Simulation summary

When the gas-phase dissociative electron attachment e⁻ + MoO2(acac) → MoO(acac)⁻ + O (acac: acetylacetonato) is calculated with ωB97M-V//ωB97X-D3(BJ) (remark: not checked against measurements; spin-contaminated), the reaction threshold energy from thermochemistry at 0 K is 5.40 eV.
We ran CCSD(T)//ωB97X-D3(BJ) on the gas-phase dissociative ionization e⁻ + ScCl2I → ScClI + Cl⁺ + 2 e⁻ (remark: not checked against measurements) and found that its reaction threshold energy from thermochemistry at 0 K is 18.25 eV.
When the gas-phase dissociative ionization e⁻ + NiCl2(OH2) → NiCl(OH2) + Cl⁺ + 2 e⁻ is calculated with CCSD(T)//ωB97X-D3(BJ) (remark: not checked against measurements), the reaction threshold energy from thermochemistry at 0 K is 16.15 eV.
When PF3⁻ formation via Ni atom loss upon electron attachment to gas-phase Ni(PF3) is calculated with CCSD(T)//ωB97X-D3(BJ) (remark: not checked against measurements; some of this molecule's thresholds have a large triples correction), the reaction threshold energy from thermochemistry at 0 K is 2.23 eV.